{"formula": "VO", "sg": "Cmcm", "xc": "r²SCAN+U", "largest site-resolved magnetic moment [μ_B]": 2.18, "μ_0M_s [T]": 0.00, "magnetic energy difference ΔE = E_other − EFM (lowest-energy other order) [meV per magnetic atom]": -391}
{"formula": "RaLa24As23", "sg": "P4/nnc", "xc": "r²SCAN+rVV10", "net magnetic moment μ [μB per atom]": 0.0}
{"formula": "ordered Cd0.75Zn0.25Te(010)", "sg": "Pmn21", "xc": "r²SCAN+rVV10", "γ_surf [J m⁻²]": 0.3}
{"formula": "Co2HfGe(331)", "sg": "Fm-3m", "xc": "r²SCAN", "γ_surf [J m⁻²]": 2.3}
{"formula": "La2Th2TiN5", "sg": "Immm", "xc": "r²SCAN", "B0 [GPa]": 152}
{"formula": "Ag3TaTe3Se", "sg": "Cmc21", "case": "interstitial H", "xc": "the study of a defect (r²SCAN, against HSE06's band edges)", "formation energy of the defect with the Fermi level at mid-gap, under growth conditions that favour it [eV]": 1.86}
{"formula": "CsCl-type MgRh", "sg": "Pm-3m", "case": "(110) surface", "xc": "r²SCAN", "vacuum work function [eV]": 4.3}
{"formula": "Na4Mg2Sn6B9N9Se16", "sg": "P-6m2", "xc": "HSE", "calculated minimum direct band gap [eV]": 1.29}
{"formula": "Ba2CeNbN4", "sg": "P4mm", "xc": "r²SCAN", "crystal density [g/cm^3]": 6.15, "cohesive energy [eV/atom]": 5.47, "DOS at the Fermi level [per eV per atom]": 0.177}
{"formula": "Ce7Ni2O16", "sg": "I41/amd", "xc": "r²SCAN+U", "crystal density [g/cm^3]": 6.97, "formation energy with respect to competing phases [meV atom⁻¹]": 94}
{"formula": "(XeF2)(TeF6)", "sg": "R-3", "xc": "r²SCAN+rVV10", "formation energy per atom [eV/atom]": -1.7}
{"formula": "Ni6PtO8", "sg": "Fm-3m", "xc": "r²SCAN+U", "crystal density [g/cm^3]": 7.51}
{"formula": "GeSi2O6", "sg": "Pnma", "xc": "r²SCAN+rVV10", "formation energy per atom [eV/atom]": -2.5}
{"formula": "B14As3P11", "sg": "R3m", "xc": "r²SCAN+rVV10", "formation energy per atom [eV/atom]": -0.4}
{"formula": "Ca20Si8O33(CO3)3", "sg": "P1", "xc": "BEEF-vdW", "formation energy per atom [eV/atom]": -2.9}
{"formula": "Ba32Ga12O", "sg": "P-1", "xc": "r²SCAN+rVV10", "largest site-resolved magnetic moment [μ_B]": 0.33, "μ_0M_s [T]": 0.01, "absolute spin polarisation at the Fermi level [%]": 70, "magnetic energy difference ΔE = E_other − EFM (lowest-energy other order) [meV per magnetic atom]": 29}
{"formula": "Na2BaCuGaSi3", "sg": "Pmn21", "xc": "r²SCAN", "crystal density [g/cm^3]": 3.54, "formation energy with respect to competing phases [meV atom⁻¹]": 11, "cohesive energy [eV/atom]": 3.37}
{"formula": "Ti6Pt7Ge3As4", "sg": "R3", "case": "compare: mixture", "xc": "LDA against the same mixture relaxed again", "formation energy with respect to competing phases (LDA) [meV atom⁻¹]": 87}
{"formula": "Tl3InZr2O10", "sg": "Pmc21", "xc": "r²SCAN", "crystal density [g/cm^3]": 8.14, "formation energy with respect to competing phases [meV atom⁻¹]": 80, "cohesive energy [eV/atom]": 5.01}
{"formula": "Hf3CTe", "sg": "Cmcm", "xc": "r²SCAN", "formation energy per atom [eV/atom]": -0.8}
{"formula": "LiZn7Ni7AlO16", "sg": "R3m", "xc": "r²SCAN+U", "B0 [GPa]": 194}
{"formula": "SrIrSb", "sg": "P213", "xc": "r²SCAN", "net magnetic moment μ [μB per atom]": 0.0}
{"formula": "Nd2NiO4", "sg": "I4/mmm", "xc": "r²SCAN+U", "remark": "4f levels left out", "calculated bandgap [eV]": 1.5}
{"formula": "KTi10O2N9", "sg": "R-3m", "xc": "r²SCAN", "calculated bandgap [eV]": 0.0}
{"formula": "Y3FeO6", "sg": "Cmc21", "xc": "r²SCANh", "net magnetic moment μ [μB per atom]": 0.5}
{"formula": "B8 BaO", "xc": "r²SCAN+rVV10", "volume per atom [Å³/atom]": 20}
{"formula": "BiCuTe2", "sg": "Pnma", "xc": "r²SCAN+D4", "crystal density [g/cm^3]": 7.34, "formation energy with respect to competing phases [meV atom⁻¹]": 47}
{"formula": "BaLa2SiO3N2", "sg": "P4/mbm", "xc": "r²SCAN+rVV10", "formation energy per atom [eV/atom]": -2.7}
{"formula": "ordered RbTa0.5Nb0.5O3", "sg": "P4mm", "xc": "r²SCAN", "net magnetic moment μ [μB per atom]": 0.0}
{"formula": "SrLaInSeS3", "sg": "Pnma", "xc": "r²SCAN+rVV10", "volume per atom [Å³/atom]": 25}
{"formula": "Y3NbO7(101)", "sg": "C2221", "xc": "r²SCAN", "ionization potential (IP) [eV]": 6.4}
{"formula": "Ca3Ag2Al7", "sg": "R-3m", "xc": "r²SCAN", "crystal density [g/cm^3]": 3.60, "formation energy with respect to competing phases [meV atom⁻¹]": -6, "cohesive energy [eV/atom]": 3.43, "DOS at the Fermi level [per eV per atom]": 0.38}